According to DFT-HSE06, orthorhombic Ir-Rh-Al compound Ir₂RhAl₃ (space group Cmmm, no. 65) ((001) biaxial strain, ε_∥ = +2%, ε_⊥ = 0) has a frequency of the lowest Γ-point optical mode (negative values denote imaginary frequencies) of 106.4 cm⁻¹.
According to DFT-r2SCAN, RbLiZnF6 (space group P312) (+1.5% uniaxial strain along [0001], other dimensions held) has a frequency of the lowest Γ-point optical mode (negative values denote imaginary frequencies) of 65.25 cm⁻¹.
According to DFT-PBEsol, tetragonal Sr-Sn-Bi compound SrSn₂Bi (space group P4/mmm, no. 123) has a frequency of the lowest Γ-point optical mode (negative values denote imaginary frequencies) of 29.80 cm⁻¹.
At the DFT-r2SCAN level, orthorhombic ZrGeO₄ (space group Cmmm, no. 65) ((001) biaxial strain, ε_∥ = +3%, ε_⊥ = 0) shows a frequency of the lowest Γ-point optical mode (negative values denote imaginary frequencies) of 150.4 cm⁻¹, an ε_∞ (isotropic average) of 4.599 and a mean long-wavelength refractive index of 2.144.
At the EAM (force field) level, tetragonal Ta-Fe compound Ta₅Fe (space group P4/mmm, no. 123) ((100) biaxial strain, ε_∥ = +2.4%, ε_⊥ = 0) shows a frequency of the lowest Γ-point optical mode (negative values denote imaginary frequencies) of 63.93 cm⁻¹.
At the DFT-PBEsol level, La2PdZn (space group Amm2) shows a frequency of the lowest Γ-point optical mode (negative values denote imaginary frequencies) of 65.87 cm⁻¹.
At the SG4 level, tetragonal Zr₂N₂S (space group I4/mmm, no. 139) shows a frequency of the lowest Γ-point optical mode (negative values denote imaginary frequencies) of -27.71 cm⁻¹.
According to DFT-PBEsol, Cu2AgZn (space group Pm) has a frequency of the lowest Γ-point optical mode (negative values denote imaginary frequencies) of 94.41 cm⁻¹, a λ_ep of 0.215 and a mean free path of electrons at 300 K of 24.07 nm.